First-principles data

r2SCAN+rVV10 gives a top Hf atom (originally bonded to 4 O and 3 Cl) on chlorinated (-111) facet of m-HfO2 carrying 9.2 Cl per square nanometre (cell area 1.31 nm²) (remark: includes the strain of a crowded layer) a Bader charge of the Hf atom of 2.63 e and a length of the Hf atom's shortest bond to the surface of 2.01 Å.

r2SCAN+rVV10 predicts that the added Hf atom (originally bonded to 6 F) carrying 3 Cl (the surface has 3 F fewer) on HfF4(100) with one added HfF4 unit (1.52 nm² cell) has a Bader charge of the Hf atom of 2.66 e, a total Bader charge of the ligands of -1.80 e, an outward displacement of the Hf atom of 0.19 Å, a length of the Hf atom's shortest bond to the surface of 2.05 Å and a number of the Hf atom's remaining bonds to the surface of 3.

r2SCAN+rVV10 predicts that a top Hf atom (originally bonded to already come out onto the surface, 6.3 Å from its site, and has 6 F) carrying 1 Me2amd (the surface has 1 F fewer; Me2amd = N,N'-dimethylacetamidinate) on fluorinated monoclinic HfO2(-111), with 18.3 F per nm² (in a rebuilt form of the surface, 1.31 nm² cell) (remark: the surface has many rebuilt forms, and lower ones may exist; the surface is metastable, as it has a lower form) has a Bader charge of the Hf atom of 2.75 e, a total Bader charge of the ligands of -0.42 e, an outward displacement of the Hf atom of -0.64 Å, a length of the Hf atom's shortest bond to the surface of 2.14 Å and a number of the Hf atom's remaining bonds to the surface of 4.